## m-phase HfO2(001) on an amorphous SiO2 layer, Hf atom (bonded to 6 O at 2.05 to 2.39 Å; 2.0 Å from the defect's centre; 6.3 Å into the monoclinic HfO2 from the other interface) at an O vacancy (charge 0; 5.9 Å into the monoclinic HfO2 from the interface) in a stack
HSE06 ΔSCF results
remark: atoms' shifts narrowly missed their lab check; one small model of the interface; the frozen core made Hf's shifts 21% too large in test molecules
core-level Hf 4f binding-energy shift (relative to the same atom without the defect): -0.51 eV

## HZO (HfZrO4) [Pc, #7], Sr-for-Hf substitution (SrHf), polar orthorhombic phase, Hf and Zr in alternate (001) planes, charge 0, atom: Hf with 8 O at 1.99 to 2.58 Å, 3.7 Å from the defect
r2SCAN ΔSCF results
remark: such values missed their lab check, which had only other elements; the frozen core may make Hf's shifts 10 to 20% too large
core-level Hf 4f binding-energy shift (relative to the perfect crystal): 0.14 eV
initial-state part of the Hf 4f shift (relative to the perfect crystal): 0.14 eV
final-state (screening) part of the Hf 4f shift (relative to the perfect crystal): 0.00 eV